Crystal	Case	Functional	Remark	Log10 of the rate constant of the reaction from the adsorbed state in s⁻¹ (250 °C)
methylated a-SiO2 slab modeling SiOCH, bearing 2.8 Si-CH3 groups and 1.4 OH groups per nm²	reaction [C2H3O2]* + Ta(NMe2)5 → NMe2* + [C2H3O2]Ta(NMe2)4 (Ta(NMe2)5 = pentakis(dimethylamido)tantalum) at a full inhibitor layer of acetic acid (bound by AcOH + OH* → C2H3O2* + H2O; 0.7 per nm²), 1.45 nm² slab cell, gas phase at 10 Pa	transition-state theory on HSE06-D3(BJ)//r2SCAN+rVV10	not checked against measurements; one patch of a glass that a learned potential made; the slab may have a lower form; with estimated vibrations	-7.8
a-Si3N4 with 4.3 NH2/nm² and 4.3 NH/nm²	reaction N-H* + Hf(MeCp)2Me(OMe) → N-Hf(MeCp)2Me* + MeOH (Hf(MeCp)2Me(OMe) = methoxo(methyl)bis(methylcyclopentadienyl)hafnium) at a full inhibitor layer of butanal (bound by butanal → C4H8O*; 0.9 per nm²), 1.16 nm² slab cell, gas phase at 10 Pa	transition-state theory on rev-vdW-DF2//r2SCAN+rVV10	not checked against measurements; its edge-sharing tetrahedra may be unusually reactive; one patch of a glass that a learned potential made; the slab has a lower form; with estimated vibrations	-0.9